{"compound": "B2 RuTi", "system": "scandium dopant on a ruthenium site, 6.25% Sc-doped", "method": "PBEsol", "DOS near E_F (about ±0.4 eV) [states/eV per atom]": 0.461}
{"compound": "4H(a)-Se₂Ta", "system": "yttrium dopant on a tantalum site (site 3 of 3), 6.25% Y-doped", "method": "r²SCAN", "remark": "doubtful: the cells may differ in a second way, such as a distortion that only some of them made, so their differences needn't come from the stated change", "DOS near E_F (about ±0.4 eV) [states/eV per atom]": 0.521}
{"compound": "CaAg2Zn9", "space_group": "C2/m", "method": "vdW-DF3-opt2", "DOS near E_F (about ±0.4 eV) [states/eV per atom]": 0.228}
{"compound": "monoclinic CN₃Nb₂Ta₆", "space_group": "P2/m, monoclinic", "system": "neutral tantalum vacancy (site 3 of 3), 24-atom simulation cell", "method": "PBEsol", "DOS near E_F (about ±0.4 eV) [states/eV per atom]": 0.430}
{"compound": "tetragonal Au₄CaSc", "space_group": "P4/mmm, tetragonal", "system": "lithium dopant on a gold site (next to 5 Au, 4 Ca and 1 Sc), 1 in every 16 substituted", "method": "BEEF-vdW", "DOS near E_F (about ±0.4 eV) [states/eV per atom]": 0.500}
{"compound": "rhombohedral AgBa₈Rh₃", "space_group": "R3̄m, rhombohedral", "method": "PBEsol", "DOS near E_F (about ±0.4 eV) [states/eV per atom]": 0.614}
{"compound": "monoclinic BiCGeSc₄", "space_group": "P2₁/m, monoclinic", "system": "neutral interstitial germanium, 28-atom simulation cell", "method": "HISS", "DOS near E_F (about ±0.4 eV) [states/eV per atom]": 0.323}
{"compound": "La2Zn2Al3", "space_group": "P21/m", "system": "neutral La vacancy (12-fold site), 28-atom cell", "method": "LDA", "DOS near E_F (about ±0.4 eV) [states/eV per atom]": 0.699}
{"compound": "tetragonal GaRh₂V", "space_group": "I4/mmm, tetragonal", "system": "neutral vanadium vacancy, 32-atom simulation cell", "method": "vdW-DF2", "DOS near E_F (about ±0.4 eV) [states/eV per atom]": 0.811, "net spin magnetization integrated over the cell [μ_B]": 0.001, "maximum spin magnetic moment on a single atom [μ_B]": 0.001}
{"compound": "tetragonal CuIn₄Ir", "space_group": "P4/mmm, tetragonal", "method": "LDA", "DOS near E_F (about ±0.4 eV) [states/eV per atom]": 0.405}
{"compound": "tetragonal MnPSr", "space_group": "P4/nmm, tetragonal", "method": "r2SCAN+rVV10", "DOS near E_F (about ±0.4 eV) [states/eV per atom]": 0.511, "degree of spin polarisation around E_F [%]": -32.97, "maximum spin magnetic moment on a single atom [μ_B]": 2.134}
{"compound": "trigonal Sn₅Te₇", "space_group": "P3̄m1, trigonal", "system": "antimony dopant on a tin site (site 2 of 3), 1 in every 15 substituted", "method": "rVV10", "DOS near E_F (about ±0.4 eV) [states/eV per atom]": 0.588}
{"compound": "Nb4Co2Ag", "space_group": "Cmmm", "method": "SOGGA11", "DOS near E_F (about ±0.4 eV) [states/eV per atom]": 1.099, "mixing enthalpy with respect to P6/mmm Nb₄Co₃ and P6/mmm Nb₄Ag₃ [meV/atom]": 61.30}
{"compound": "trigonal Si₅Sr₃", "space_group": "P31m, trigonal", "system": "arsenic dopant on a silicon site (8-fold site), 1 in every 15 substituted", "method": "HSE06", "DOS near E_F (about ±0.4 eV) [states/eV per atom]": 0.280}
{"compound": "tetragonal Ag₂MgSn", "space_group": "P4/mmm, tetragonal", "system": "neutral interstitial carbon atom, 32-atom simulation cell", "method": "r2SCAN+SOC", "DOS near E_F (about ±0.4 eV) [states/eV per atom]": 0.297}
{"compound": "monoclinic Sb₂Sc₃Te", "space_group": "C2/m, monoclinic", "method": "MS1", "DOS near E_F (about ±0.4 eV) [states/eV per atom]": 0.383}
{"compound": "monoclinic Ge₂Si₅Sn₅", "space_group": "Pm, monoclinic", "system": "gallium dopant on a tin site (next to 1 Ge and 3 Sn), 1 in every 10 substituted", "method": "r²SCAN", "DOS near E_F (about ±0.4 eV) [states/eV per atom]": 0.109}
{"compound": "tetragonal FeMoTi₆", "space_group": "I4/mmm, tetragonal", "method": "PBEsol", "DOS near E_F (about ±0.4 eV) [states/eV per atom]": 1.407}
{"compound": "triclinic Nb₅S₂", "space_group": "P1̄, triclinic", "system": "neutral niobium vacancy (13-fold site), 28-atom simulation cell", "method": "r²SCAN", "DOS near E_F (about ±0.4 eV) [states/eV per atom]": 0.652}
{"compound": "trigonal C₃Mo₄N₅Ti₄", "space_group": "P3m1, trigonal", "method": "HSE06", "DOS near E_F (about ±0.4 eV) [states/eV per atom]": 0.372}
{"compound": "monoclinic GaMg₄SiSn₂Sr₄", "space_group": "Pm, monoclinic", "method": "r²SCAN", "DOS near E_F (about ±0.4 eV) [states/eV per atom]": 0.264}
{"compound": "hexagonal HfN₂Nb", "space_group": "P6̄m2, hexagonal", "system": "boron dopant on a nitrogen site (next to 3 Hf and 3 Nb), 1 in every 24 substituted", "method": "PBEsol", "DOS near E_F (about ±0.4 eV) [states/eV per atom]": 0.293}
{"compound": "triclinic C₃NbRu₂Ta", "space_group": "P1̄, triclinic", "method": "r²SCAN", "DOS near E_F (about ±0.4 eV) [states/eV per atom]": 0.374, "mixing enthalpy with respect to C2/m Ru₂Ta₂C₃ and C2/m Ru₂Nb₂C₃ [meV/atom]": -0.479}
{"compound": "MgY2Pd3Al4", "space_group": "P-4m2", "system": "neutral Al vacancy (site 1 of 3), 30-atom cell", "method": "r²SCAN", "DOS near E_F (about ±0.4 eV) [states/eV per atom]": 0.528}
{"compound": "cubic Al₃Fe₂Si", "space_group": "Fd3̄m, cubic", "system": "gold dopant on an iron site, 1 in every 8 substituted", "method": "mTASK", "remark": "doubtful: the cells may be in different spin or electronic states, so their differences needn't come from the stated change", "DOS near E_F (about ±0.4 eV) [states/eV per atom]": 0.416, "net spin magnetization integrated over the cell [μ_B]": 2.816}
{"compound": "trigonal GdInIr", "space_group": "P31m, trigonal", "system": "platinum dopant on an iridium site (next to 6 Gd and 3 In), 1 in every 9 substituted", "method": "PBEsol", "DOS near E_F (about ±0.4 eV) [states/eV per atom]": 0.719, "degree of spin polarisation around E_F [%]": -4.65, "net spin magnetization integrated over the cell [μ_B]": 63.48, "maximum spin magnetic moment on a single atom [μ_B]": 6.987}
{"compound": "orthorhombic Pd₅Sn₂", "space_group": "Ibam, orthorhombic", "method": "r²SCAN", "DOS near E_F (about ±0.4 eV) [states/eV per atom]": 0.364}
{"compound": "tetragonal HfIrRh₂", "space_group": "P4/mmm, tetragonal", "system": "silver dopant on a rhodium site, 1 in every 16 substituted", "method": "r²SCAN", "DOS near E_F (about ±0.4 eV) [states/eV per atom]": 0.763}
{"compound": "tetragonal P₃Y₂Zr", "space_group": "I4/mmm, tetragonal", "system": "neutral interstitial zirconium, 30-atom simulation cell", "method": "r²SCAN", "remark": "doubtful: the average over energy may be far from the value at the Fermi level itself, and can even change the other way", "DOS near E_F (about ±0.4 eV) [states/eV per atom]": 0.297}
{"compound": "tetragonal AgPtW", "space_group": "P4/nmm, tetragonal", "method": "r²SCAN", "DOS near E_F (about ±0.4 eV) [states/eV per atom]": 0.405}
{"compound": "orthorhombic HfSnZr", "space_group": "Pnma, orthorhombic", "method": "r2SCAN+SOC", "DOS near E_F (about ±0.4 eV) [states/eV per atom]": 0.756}
{"compound": "monoclinic PtSe₄Te", "space_group": "C2/m, monoclinic", "method": "HSE06+D3(BJ)", "DOS near E_F (about ±0.4 eV) [states/eV per atom]": 0.240}